Crystal, System, Method, Remark, Free-to-bound emission linewidth at 0 K (hole capture in charge state -2) [eV]
monoclinic gallium oxide, "Zr_{Ga}–Va_{Ga} center, Ga sites: CN = 4 to O, d_avg = 1.84 Å, and CN = 4 to O, d_avg = 1.84 Å, M = 1 μB (q = -1), 0 μB (q = -2), metastable at q = -1", DD-r2SCAN, it has rearranged away from the named sites; one charge is never the lowest (negative U); the host also self-traps holes; such values missed their lab check, 0.56